First-principles data

GGA-PBEsol predicts that BaSrCaTeO₆ (Cm) has a static permittivity of 21.3.
DD-RSH-CAM gives BaAlGaSe4 (Ama2) a calculated smallest direct gap of 4.268 eV.